DFT results

| crystal | case | functional | remark | result |
|---|---|---|---|---|
| transition state of the gas-phase reaction Mo(MeCp)(CO)2(NO) + Si(NH2)4 → Mo(NHSi(NH2)3)(CO)2(NO) + MeCpH | singlet path; second reactant: a molecular model of an amino group; surface modeled: silicon nitride; MeCpH: 1-methylcyclopentadiene | ωB97X-V | another of the model's groups binds in the highest saddle, which may lie too low | length of the breaking Mo–C bond 2.70 Å; order of the breaking molybdenum-carbon bond from Mayer analysis 0.64; length of the breaking H–N bond 1.38 Å; order of the breaking hydrogen-nitrogen bond from Mayer analysis 0.30; Mo-N distance (forming bond) 2.22 Å; Mayer bond order between the bond-forming Mo and N atoms 0.46 |
| clean Ru(0001) | surface Ru atom (bonded to 9 Ru, and to 2 C of the adsorbate; level with the adsorbate-free surface's top heavy atom) beside intact adsorbed HfCp2Me2, surface coverage 0.99 nm⁻² | RPBE ΔSCF on r2SCAN+rVV10 geometries | its lab check passed, but had no case like this; partly dissociated, with a bond stretched by over 18% | Ru 3d5/2 core-level binding energy relative to E_F (calibrated against one experimental peak) 279.78 eV; Ru 3d5/2 binding energy shift relative to the substrate peak -0.21 eV |
| Al(C2H5)3_ads → Al(C2H5)2_ads + C2H5_ads on the Al/Rh-terminated (110) face of RhAl (areal density of preadsorbed Rh = 15.8 nm⁻²) | supercell area of 1.01 nm² | harmonic transition-state theory on RPBE//rev-vdW-DF2 | may be too fast, as any rise to the separated fragments isn't counted | log10 of the reactive sticking coefficient at 300 °C 0.0 |
| shorted capacitor of tetragonal (P42/nmc) ZrO2 (100) between O-ended RuO2(100) electrodes | 8 cation planes thick, clamped to the polar phase's lattice, pseudocubic indices, fourfold axis in the plane along the polar phase's long axis, rutile RuO2 strained to fit the film, single domain | TASK on r2SCAN+rVV10 geometries | not checked against measurements; an electrode reconstructed; an interface reacted; sensitive to spin | out-of-plane E-field magnitude inside the film 0.0 MV/cm |